Calculated properties

r2SCAN+rVV10 run on polar o-ZrO2 co-doped with cation-site Y (3.12%) and anion-site H (1.56%), stress-free, one quasi-random Zr31YO63H cell, uniform polarization reversal with oxygen crossing the cation planes, through Pbcm (remark: not checked against measurements) finished: switching barrier = 127.4 meV per formula unit, energy of the reversed state relative to the start, with the dopants left in place = 0.0 meV per formula unit, spontaneous polarization (half the charge switched along c) = 66.1 μC/cm²
r2SCAN+rVV10 run on YF3 (010) surface, ligand transfer F* + Si(CH3)4 → CH3* + SiF(CH3)3, which hands CH3 to a top Y atom (originally bonded to 8 F), 1.66 nm² cell finished: Bader charge of the reacting Y atom at the transition state = 2.37 e, Bader charge of the reacting F atom at the transition state = -0.90 e, Bader charge of the reacting Si atom at the transition state = 2.94 e, Bader charge of the reacting C atom at the transition state = -0.53 e
HSE06-D3(BJ)//r2SCAN+rVV10 run on HfO2(-111) (monoclinic, fluorinated surface, 18.3 F/nm²), reaction Hf* + 4 F* + 2 Hacac(g) → Hf vacancy + HfF2(acac)2(g) + 2 HF(g) at a top Hf atom (originally bonded to 6 F; already out on the surface, 6.3 Å from its lattice site), in a rebuilt form of the surface, 1.31 nm² cell (remark: r2SCAN+rVV10 missed its lab check on which materials etch; the surface has many rebuilt forms, and lower ones may exist; the surface is metastable, as it has a lower form) finished: overall reaction energy per atom removed = 1.91 eV
r2SCAN with semicore states run on amorphous In-Ga-Zn-O (In:Ga:Zn = 1:4:1), O atom (bonded to 3 Ga and 1 Zn at 1.96 to 2.01 Å), defect-free, quenched sample 5 (remark: such values missed their lab check; a learned potential made the glass) finished: quadrupole coupling C_Q of ¹⁷O = -2.80 MHz